SnPbSi₃CGe₄ in Cm, monoclinic, (0 1 0) facet, 7.8 Å slab by GGA-PBE → density of states within about 0.2 eV of the Fermi energy 0.303 states/eV per atom
hexagonal MnCoGe, (112̄0) facet, 6.1 Å slab by GGA-PBE → density of states within about 0.2 eV of the Fermi energy 0.895 states/eV per atom, spin polarization ratio near the Fermi energy -27.52 %, largest on-site spin moment 3.062 μ_B
hexagonal close-packed elemental ruthenium, (0001) facet, 6.4 Å slab by AM05 (remark: doubtful: the result may have an error that comes from the set-up or the analysis) → density of states within about 0.2 eV of the Fermi energy 1.331 states/eV per atom
nickelous oxide in Fm3̄m, cubic by GGA-PBEsol (remark: not the ground state) → density of states within about 0.2 eV of the Fermi energy 0.874 states/eV per atom, spin polarization ratio near the Fermi energy -20.50 %, largest on-site spin moment 0.954 μ_B [expt.: ordered moment 1.9 μB (for Ni)]
TiNbRu₂ in P4/mmm, tetragonal, (1 1 0) facet, 4.3 Å slab by r²SCAN (remark: doubtful) → density of states within about 0.2 eV of the Fermi energy 0.749 states/eV per atom
hcp elemental lithium in P6₃/mmc, hexagonal, (0001) facet, 12.7 Å slab by GGA-PBE → density of states within about 0.2 eV of the Fermi energy 0.520 states/eV per atom
La₂Pd₄CdPb in P3̄m1, trigonal, (101̄0) facet, 8.1 Å slab by GGA-PBE → density of states within about 0.2 eV of the Fermi energy 0.671 states/eV per atom
ruthenia in P4₂/mnm, tetragonal, (0 0 1) facet, 4.6 Å slab by RPBE → density of states within about 0.2 eV of the Fermi energy 0.655 states/eV per atom
HfZrN₂ in P4/mmm, tetragonal, (1 1 0) facet, 9.1 Å slab by GGA-PBE → density of states within about 0.2 eV of the Fermi energy 0.423 states/eV per atom
Li9Al4 in P-1, (100) surface, 13.0 Å film by PBE+D3(BJ) → density of states within about 0.2 eV of the Fermi energy 0.409 states/eV per atom
W₂MoSi₆, (001)-oriented slab, ~10 Å thick ({100} of the parent tetragonal lattice) by DFT-LDA → density of states within about 0.2 eV of the Fermi energy 0.514 states/eV per atom
PdTe2, (10-10) film, about 11 Å thick, with Se for the outermost Te by GGA-PBE → density of states within about 0.2 eV of the Fermi energy 0.520 states/eV per atom
MgHg2 in I4/mmm, (100) surface, 9.8 Å film by DFT-LDA (remark: doubtful) → density of states within about 0.2 eV of the Fermi energy 0.433 states/eV per atom
Ni3Sn in P63/mmc, (0001) surface, 10.5 Å film by GGA-PBEsol (remark: doubtful) → density of states within about 0.2 eV of the Fermi energy 0.837 states/eV per atom
NbW₂S₆ in Cm, monoclinic, nanosheet, 1L nanosheet by PBE+D3(BJ) → density of states within about 0.2 eV of the Fermi energy 0.395 states/eV per atom
C49 titanium disilicide, (0 0 1) facet, 7.2 Å slab by GGA-PBEsol → density of states within about 0.2 eV of the Fermi energy 0.458 states/eV per atom
vanadium(IV) sulfide in P3̄m1, trigonal, nanosheet, 1L nanosheet by r²SCAN → density of states within about 0.2 eV of the Fermi energy 0.750 states/eV per atom
gadolinium dodecaboride in Fm3̄m, cubic, (0 0 1) facet, 7.5 Å slab by GGA-PBEsol → density of states within about 0.2 eV of the Fermi energy 0.357 states/eV per atom, spin polarization ratio near the Fermi energy -9.92 %, largest on-site spin moment 6.724 μ_B
ZrTiN₂ in Pmmn, orthorhombic by GGA-PBE → density of states within about 0.2 eV of the Fermi energy 0.337 states/eV per atom
AuCuSn₈ in C222, orthorhombic, (0 1 0) facet, 5.8 Å slab by GGA-PBEsol → density of states within about 0.2 eV of the Fermi energy 0.446 states/eV per atom
copper monoxide in P4₂/mmc, tetragonal, (1 0 1) facet, 10.1 Å slab by GGA-PBEsol → density of states within about 0.2 eV of the Fermi energy 0.594 states/eV per atom
CoNiSi₄ in P4/mmm, tetragonal by BLYP → density of states within about 0.2 eV of the Fermi energy 0.187 states/eV per atom
rock-salt HfN in Fm-3m by GGA-PBEsol → density of states within about 0.2 eV of the Fermi energy 0.298 states/eV per atom, average band velocity magnitude at E_F 11.04 10⁵ m/s
bcc columbium by PW91 → density of states within about 0.2 eV of the Fermi energy 1.478 states/eV per atom, average band velocity magnitude at E_F 5.730 10⁵ m/s